r2SCAN+rVV10 run on polar orthorhombic (Pca21) Hf0.5Zr0.5O2 with Sn on 6.25% of the cation sites, (111) film at 0% biaxial strain, one quasi-random Hf15Zr15Sn2O64 cell, uniform polarization reversal through the tetragonal structure (remark: not checked against measurements) finished: polarisation switching barrier = 58.7 meV per formula unit, energy of the switched state relative to the initial state, with the dopant sites unchanged = 1.3 meV per formula unit, c-axis spontaneous polarization, half the polarization change on switching = 52.2 μC/cm², P_s along the film normal = 30.5 μC/cm²
PBEsol on HSE06 geometries run on 2H-AlN, Zr substitutional on Al neighboring a Sc substitutional on Al, charge 0, spin 1/2, about C1 symmetry, nucleus: Zr with 4 N at 2.04 to 2.12 Å, part of the defect and with the most spin (remark: hardly checked against measurements for such a metal; the orbital term is left out, and may be large; the isotropic part lacks core polarization) finished: axial hyperfine parameter b of ⁹¹Zr (defined by A∥ = a + 2b) = -24.2 MHz
r2SCAN+rVV10 run on amorphous silicon nitride with excess silicon and 13 at.% incorporated H (SiN:H, simulated as Si52N56H16), reaction Si-N + HCl → Si-Cl + H-N of one molecule with one Si-N bond, product end of the path, representative 1.75 Å Si–N bond, Si with 1 H and 3 N, departing N with 3 Si at 108° and 133° to the bond (remark: the glass is a bond-switching model) finished: Bader charge on Si at the site of attack = 2.95 e, AIM charge on the departing nitrogen atom = -1.95 e, Bader effective charge of the Cl atom originating from the molecule = -0.77 e, Bader charge on the transferred H atom = 0.41 e
r2SCAN on r2SCAN+rVV10 geometries run on La2Si2O7 with an amorphous structure, reaction Si-O + NH3 → Si-NH2 + H-O of one molecule with one Si-O bond, single site picked for low TS energy, d(Si–O) = 1.62 Å, attacked Si coordination 4 O, leaving O coordination 1 Si + 2 La, angles to the bond at that O = 85°, 125° (remark: barely checked against measurements; a learned potential made the glass; other bonds change too; probably about 0.2 eV too low, to judge by coupled cluster on molecules; the search is unsure in glasses with a metal; the highest of 3 saddles; includes the molecule's move from another atom, where it may react more easily; a higher saddle may lie on the way) finished: energy barrier relative to the most stable pre-reaction complex at the bond = 1.56 eV
r2SCAN on r2SCAN+rVV10 geometries run on Hf2Si2O5N2 with an amorphous structure, reaction Hf-O + H2 → Hf-H + H-O of one molecule with one Hf-O bond, for one typical 2.33 Å bond joining the target Hf (neighbors: 5 O, 2 N) to the leaving O (neighbors: 1 Si, 2 Hf, angles to this bond 87° and 108°) (remark: barely checked against measurements; a learned potential made the glass; probably about 0.2 eV too low, to judge by coupled cluster on molecules; the search is unsure in glasses with a metal; includes the molecule's move from another atom, where it may react more easily; the attacked bond doesn't fully break) finished: energy barrier relative to the most stable pre-reaction complex at the bond = 1.39 eV
r2SCAN+rVV10//rev-vdW-DF2 run on Ru(C2H5)F4(ads) on RuAl(110) with Al/Ru termination (remark: the same calculation in rev-vdW-DF2 missed its lab check; some starts fell apart, so it may be short-lived; the slab's lower magnetic state isn't used) finished: formation energy ΔE_f with respect to solid ruthenium and gaseous CH4, HF and H2 = -0.35 eV
BEEF-vdW on rescaled rev-vdW-DF2 geometries run on F out-diffusion at the Si/Ti-terminated C54-TiSi2(131) surface, axes a < b < c, the most weakly bound atom of an adsorbed layer of 5.4 F atoms/nm² (4 per cell), with the others left on the surface, from its most stable site 2.15 to 4.3 Å deep to that up to 2.15 Å deep (remark: not checked against measurements; metastable, as a structure with a displaced host atom lies lower; the saddle leads to a state with a displaced host atom) finished: energy barrier for the entire pathway, neglecting zero-point vibrational energy = 1.25 eV
DFT-r2SCAN run on non-crystalline Ga-Zn oxide of metal composition Ga:Zn = 1:5, Zn atom (bonded to 3 O; to 4 O without the defect; 1.78 Å from the defect) at an O vacancy (charge 0; the missing O was bonded to 1 Ga and 2 Zn; nearest metals Ga at 1.5 Å, Zn at 1.5 Å, Zn at 1.8 Å, Ga at 3.1 Å and Zn at 3.2 Å) (remark: not checked against measurements; a learned potential made the glass; with the core hole its sign may differ) finished: ΔE_B(Zn 1s, initial state) with respect to the pristine-film Zn average = 0.68 eV, initial-state contribution to the Zn 1s binding energy shift, referenced to the same atom with no defect present = 1.00 eV
DFT-HSE06 run on HfZrO4 [No. 7], O vacancy neighboring a Sr substitutional on Hf, alloy with ordered site occupancies, energetically preferred defect structure taken separately for each charge (remark: not checked against measurements) finished: relaxation volume (charge state -1, electron reservoir at the VBM) = 9.6 Å³, Ω_rel for q = -1 with E_F at the conduction-band minimum = 7.9 Å³
DFT-r2SCAN run on amorphous In-Ga-Zn oxide (In:Ga:Zn = 1:3:6), O atom (neighbours Ga at 1.85 Å (which has 4 O), Zn at 1.89 Å (2 O), Zn at 1.90 Å (4 O); 3.25 Å from the defect) at an O vacancy with one H 4.0 Å away (charge 0; as H on metal; the missing O was bonded to 1 Ga and 3 Zn; the metals nearest to the vacant site are Zn at 1.6 Å, Zn at 1.7 Å, Zn at 1.8 Å, Zn at 3.5 Å and Zn at 3.5 Å) (remark: not checked against measurements; a learned potential made the glass; this form is never the stable one in HSE06) finished: one-third of the trace of the ¹⁷O hyperfine tensor = -50.7 MHz, principal ¹⁷O HFCC (smallest in magnitude) = -41.7 MHz, ¹⁷O hyperfine principal value (intermediate in magnitude) = -42.3 MHz, largest-magnitude ¹⁷O A-tensor principal component = -68.2 MHz
ωB97M-V/SMD//B3LYP-D4 run on the aqueous cleavage of the Si-Si bond of SiH3-SiH3 (a cluster model of silicon) by HF, 6 further explicit waters, etchant at 1 mol/L, associative path (remark: this method missed its lab check) finished: ΔG(separated reactants → reactant complex) at 25 °C = 29.7 kJ mol⁻¹, ΔG of TS1 for Si-F bond formation at 25 °C with respect to the separate reactants = 81.0 kJ mol⁻¹, ΔG(INT) vs. separated reactants (adduct, 25 °C) = 70.4 kJ mol⁻¹, G(TS2) − G(separated reactants) for Si–Si breaking with 2 H transfers at 25 °C = 94.1 kJ mol⁻¹, G(product complex) − G(separated reactants) at 25 °C = -61.3 kJ mol⁻¹
optB88-vdW//rev-vdW-DF2 run on reaction Ir(C2H4)2(Cp)* → Ir(cyclo[CCHCHCHCH])(C2H4)2* + H* on Ir(111) precovered with 5.6 CO per nm², surface cell area 1.61 nm² (remark: the same calculation in rev-vdW-DF2 missed its lab check on clean surfaces' barriers) finished: forward activation barrier from the adsorbed reactant = 0.47 eV
r2SCAN on HSE06 geometries run on cubic Y2O3 [Ia-3], Al on Y's site next to Zr on Y's site, charge 0, spin 1/2, on the Y site with 6 O at a mean 2.28 Å and the Y site with 6 O at a mean 2.28 Å, about C1 symmetry, nucleus: Zr with 6 O at 2.01 to 2.23 Å, part of the defect, 6.01 Å from the atom with the most spin (remark: hardly checked against measurements for such a metal; the isotropic part is numerically unsure by about 3 MHz; the isotropic part lacks core polarization; in a test radical the isotropic part was over 25% off the all-electron value) finished: ⁹¹Zr isotropic hyperfine coupling constant = -0.31 MHz
ωB97M-V//r2SCAN+rVV10 run on H/GaN(0001), with the reaction site excluded from the H coverage, reaction GeH4(g) + NH2* → NH(GeH3)* + H2(g) (exchange with a surface group; the two bonds swap partners) at a surface Ga atom, three-quarters of the surface atoms H-terminated, an adjacent Ga among them, A = 1.05 nm² per cell (remark: not checked against measurements; the surface rearranged as it relaxed) finished: activation barrier relative to an intermediate = 1.61 eV, apparent barrier referenced to separated reactants = 0.17 eV, reverse barrier relative to an intermediate state = 1.33 eV
r2SCAN molecular dynamics run on amorphous HfO2 with 6.7 OH per nm², recoil ejection of Hf(OH) from the surface, kick along the outward normal to the group Hf(OH) as a whole, which has 5 Hf-O bonds to the surface and whose Hf lies 3.64 Å below the highest atom, 1.19 nm² cell at 0 K, one trajectory after a recoil of 21.96 eV, the departing fragment being the kicked atoms with any ligands that hung on them, less any that have broken away (remark: may be off, as the trajectory didn't conserve energy well; a learned potential made the glass) finished: E_⊥ of the departing fragment at 259.5 fs = 2.32 eV
r2SCAN ΔSCF on r2SCAN+rVV10 geometries run on α-Al2O3 (0001) (hydroxylated, bridging OH: 15.3 nm⁻²), C atom (in C2H5Ga; bonded to 3 H and C) of the adsorbed product of the step O-H* + O-GaEt2* → (O)2GaEt* + C2H6 (earlier: GaEt3 binds at O-H and loses Et as C2H6), at a coverage of 0.73/nm² (remark: not checked against measurements; the product may have lower forms) finished: shift in carbon 1s binding energy from that of carbon bonded to 3 H and one C in gaseous triethylgallium (TEG) = -0.86 eV, initial-state part of the C 1s shift (relative to C bonded to 3 H and C in gaseous GaEt3) = -0.10 eV, screening contribution to the C 1s CLS vs. C bonded to 3 H and C in gas-phase triethylgallium = -0.76 eV
rev-vdW-DF2 run on C2H6/Rh(100) adsorption system finished: ΔZPE_ads = -0.02 eV, Bader net charge Q_ads = 0.00 e, adsorption-induced work function shift Δφ for a surface area of 1.16 nm² per adsorbate = -0.35 eV, highest harmonic wavenumber of the adsorbate = 3017 1/cm
r2SCAN+rVV10 run on triclinic Ge4SeS3 [No. 2], C substitutional on Ge, ordered alloy, 2i site coordinated by 2 S and 1 Se, mean distance 2.47 Å finished: nearest-neighbor C-S distance (charge state +2) = 1.69 angstrom, distance of the C atom from the lattice site, charge +2 = 1.14 angstrom, nearest-neighbor C-S distance (charge state +1) = 1.74 angstrom, distance of the C atom from the lattice site, charge +1 = 1.07 angstrom, nearest-neighbor C-S distance (charge state 0) = 1.74 angstrom, distance of the C atom from the lattice site, charge 0 = 1.13 angstrom
r2SCAN+rVV10 run on amorphous InGaZnO4 surface with 6.9 OH groups per nm², band of the antisymmetric deformation of CH3 bonded to C (6 modes per cell) at the reacting site before the step O-SiH2(NHtBu)* + H2O → O-SiH2(OH)* + tBuNH2 (earlier: SiH2(NHtBu)2 binds at O-H and loses NHtBu as tBuNH2), cell area 1.2 nm² (remark: such values missed their lab check in r2SCAN+rVV10; one small patch, and a learned potential made the glass) finished: ω_harm (intensity-weighted mean) = 1491 1/cm, harmonic wavenumber with deuterium substituted for hydrogen = 1063 1/cm
rev-vdW-DF2//r2SCAN+rVV10 run on non-crystalline SiO2 with free OH at an areal density of 1.4 nm⁻², etch step (*O)Si(OH)3 + H2O(g) + H2O(g) → *OH + H2O(g) + Si(OH)4(g) (H2O breaking the last Si-O back bond, with a second H2O as the proton's relay; once the site has reacted with 2 H2O), Si site, reactant r(Si-O) = 1.62, 1.62, 1.63, 1.64 Å, rupture of the 1.64 Å bond, A_cell = 1.45 nm² (remark: not checked against measurements; one patch of a glass that a learned potential made; one site of one small amorphous model; the surface is metastable, as it has a lower form) finished: E_coads (both molecules before reaction, negative when bound) = -1.19 eV, E(separated products) − E(separated reactants) = 0.87 eV, reaction energy before product desorption (relative to isolated reactants) = -0.78 eV, ΔE for desorbing both volatile reaction products = 1.66 eV
a mean-field microkinetic model on rev-vdW-DF2 (worse than guessing on published processes) run on thermal atomic layer deposition of copper on Cu(111) from Cu(hfac)(cod) and N2H4, dosed in that order, doses: 10 Pa for 2 s then 100 Pa for 10 s, with 5 s purges, cod: 1,5-cyclooctadiene, hfac: hexafluoroacetylacetonate (remark: this model missed its lab check; the precursor already loosens a ligand as it lands; the model has no sink for the precursor's carbon, so any that stays limits growth; no growth of Cu, with solid C favoured; that may be false, as this functional puts deposition too far uphill; not yet steady) finished: net Cu GPC at 100 °C = 0.11 atoms/nm²
RPBE//rev-vdW-DF2 run on bond scission step c-[C(CH3)CH2CH2CH2CH2]* → c-[C(CH3)CH2CH2CH2CH]* + H* on the Sc/Si termination of ScSi(010) (lattice constants c < a < b) finished: forward activation barrier from the adsorbed reactant = 0.74 eV
rev-vdW-DF2//r2SCAN+rVV10 run on hydroxylated tetragonal SrTiO3(001), SrO-ended, with 3.3 OH that bridge two Sr and 3.3 lattice OH per nm², etch step *Sr + *OH + HF(g) + HF(g) → *Sr-F + HF(g) + H2O(g) (HF turning OH into H2O, with a second HF as the proton's relay, with its F going to Sr), 1.21 nm² cell (remark: not checked against measurements; a better way to the gas may need less; no saddle was found; other bonds change too; the surface is metastable, as it has a lower form) finished: overall barrier including desorption (largest rise from any state to a later one) = 2.66 eV
RPBE on r2SCAN+rVV10 geometries run on Pt(111)/wz-AlN(0001)/Pt(111) heterostructure under short-circuit conditions, 8 cation planes thick, fcc Pt strained to fit the film, single domain, with 1/3 O added for each outermost cation at its top interface, polarized toward the top interface (remark: the same calculation in HSE06 missed its lab check; an electrode reconstructed; an interface reacted) finished: Schottky barrier for electrons Φ_Bn (P away from the contact) = 3.01 eV, electron barrier height for polarization directed toward the interface = 1.81 eV, depth of the valence-band maximum below the electrode Fermi level (P away from the interface) = 1.29 eV, p-type SBH (polarization into the interface) = 2.49 eV
DD-r2SCAN run on B1 MgO, Hg substitutional on Mg, overall spin moment 1 μB when the defect charge is -1, 0 μB when it is -2 (remark: such values missed their lab check) finished: classical (Franck-Condon) emission energy for radiative electron capture at charge -1 = 0.35 eV, vertical electron photoionization energy of the defect in charge state -2 = 2.77 eV, vertical emission energy for radiative hole capture at charge state -2 = 5.85 eV, vertical valence-band-to-defect transition energy, initial charge -1 = 8.27 eV
r2SCAN+rVV10//rev-vdW-DF2 run on reaction H2O* + O* → 2 OH* on Al/Cu-terminated η2-CuAl(001) (axes b < c < a) (remark: not checked against measurements) finished: reaction energy E_rxn, non-interacting separate adsorbates = -0.82 eV
harmonic transition-state theory on RPBE//rev-vdW-DF2 run on *CH2CHC + *O → *CHCHC + *OH on Pt(111) finished: log₁₀(k_1/s⁻¹), forward step, per site with θ = 1 for each adsorbed reactant, T = 200 °C = -0.8, log₁₀(k_1/s⁻¹), forward step, per site with θ = 1 for each adsorbed reactant, T = 300 °C = 1.6, log₁₀(k_1/s⁻¹), forward step, per site with θ = 1 for each adsorbed reactant, T = 400 °C = 3.3, log10 k_b (s⁻¹ per site, unit coverages) at 300 °C = 4.7
optB88-vdW//rev-vdW-DF2 run on reaction NiCp(NO)* → Ni(cyclo[CCHCHCHCH])(NO)* + H* on Ni/Si-terminated NiSi(111) precovered with 2.6 Si per nm², surface cell area 1.16 nm² (remark: the same calculation in rev-vdW-DF2 missed its lab check on clean surfaces' barriers) finished: apparent activation barrier, referenced to the gas-phase reactant = -0.63 eV
DFT-r2SCAN run on oxygen vacancy with 2 incorporated hydrogen atoms near the interface of amorphous HfO2 on amorphous InGa3Zn2O8, in the amorphous InGa3Zn2O8, 0.7 Å away from interface 1 (remark: one site in one model; shallow levels aren't counted; the passivant doesn't stay bonded at the defect; includes a wider rearrangement of the stack) finished: lowest-formation-energy charge state across the whole amorphous InGa3Zn2O8 band gap = 4 e
B2GP-PLYP-D3(BJ)//ωB97X-D3(BJ) run on gas-phase dissociative ionization e⁻ + ScPhCl2 → ScPhCl⁺ + Cl + 2 e⁻ (remark: not checked against measurements) finished: thermodynamic threshold energy at 0 K = 11.41 eV
PBEsol + harmonic transition-state theory on rescaled r2SCAN geometries and vibrations run on trigonal V2N [No. 162], C hopping between interstitial positions, kick-out path with C replacing lattice N, fastest axis [001], CH4 and H2 partial pressures of 1 bar each, dilute limit, compound formation neglected (remark: not checked against measurements; the lowest interstitial has a host atom off its site, which may take a high barrier to reach; in the undisturbed crystal it would dissolve less, bind to vacancies more strongly and perhaps move faster; one saddle of the network is mostly a move of host atoms, with an assumed prefactor) finished: common logarithm of the permeability coefficient in atoms per metre per second at 100 °C = -21.2
DFT-PBEsol run on clean Mo(110) surface, band of the symmetric stretch of H bonded to Mo and Si (mixed with the antisymmetric stretch of H bonded to Mo and Si; one mode per cell) at the reacting site after the step SiH2Cl* → SiH2* + Cl* (earlier: SiH2Cl2 dissociates at its bond to Cl), cell area 1.1 nm² (remark: such values missed their lab check in r2SCAN+rVV10; the product may have lower forms) finished: harmonic frequency ω = 1570 1/cm